DFT results

We ran HSE06 (partly with r2SCAN force constants) + T-matrix and Boltzmann transport on a Li$_{\mathrm{i}}$ center in 4H-SiC (P6$_{3}$mc, No. 186) (4H host, orientation-averaged, defect in the +1 charge state, scattering by free electrons and holes omitted) (remark: the same calculation in r2SCAN missed its lab check on dopants that give free carriers; the defect's scattering is probably a little low) and found that its κ$_{ph}$ (T = 300 K, n$_{def}$ = 1 × 10¹⁷ cm⁻³) is 471 W m-1 K-1, its κ$_{ph}$ (T = 300 K, n$_{def}$ = 1 × 10¹⁸ cm⁻³) is 470 W m-1 K-1, its k$_{L}$ (300 K, defect conc. 1e19 cm⁻³) is 458 W m-1 K-1, its lattice thermal conductivity κ$_{L}$ (300 K, 1e20 defects/cm³) is 384 W m-1 K-1 and its κ$_{lat}$(300 K) at a defect concentration of 1×10²¹ cm⁻³ is 224 W m-1 K-1.